[N12] CuMnGaS3 in P1: magnetization M = 0.8 μB/atom
[r²SCAN] Pt2FeTi (1 0 0) surface in #139, 7.7 Å film (remark: doubtful): magnetization M = 0.6 μB/atom
[LDA] TiVIn in I4mm: magnetization M = 0.3 μB/atom
[GGA-PBEsol] CoIrTi4 (1 0 1) surface in #123, 11.5 Å film (remark: doubtful: the cell isn't fully relaxed): magnetization M = 0.0 μB/atom
[HSE06+D3(BJ)] Pt3VS2Se6 in #6, sheet, 2 layers: magnetization M = 0.1 μB/atom
[WC] Zn2RuTi3, (101) film, about 9 Å thick ({310} on the underlying cubic axes), with Hf for the outermost Ti: magnetization M = 0.1 μB/atom
[TM] Ni6CoHf2, (001) film, about 12 Å thick (on the ordered crystal's own axes), with Pt for the outermost Ni: magnetization M = 0.2 μB/atom
[r²SCAN] FeCoB in Ima2: magnetization M = 1.2 μB/atom